DFT results

SrAuCd (Pnma), r2SCAN cell and atomic positions, with c > a > b by r2SCAN + spin-orbit coupling + Boltzmann transport with a constant mean free path (remark: not checked against measurements) → transverse orbital magnetoresistance Δρ/ρ (averaged over three axes, with field times mean free path at 100 T nm) 2.5 %, transverse orbital magnetoresistance Δρ/ρ (averaged over three axes, with field times mean free path at 1000 T nm) 57 %, longitudinal orbital magnetoresistance Δρ/ρ (averaged over three axes, with field times mean free path at 100 T nm) 0.85 %, longitudinal orbital magnetoresistance Δρ/ρ (averaged over three axes, with field times mean free path at 1000 T nm) 17 %